{"formula": "TiP4O12", "sg": "Pbcn", "xc": "hybrid DFT (HSE06)", "theoretical electronic band gap [eV]": 4.62}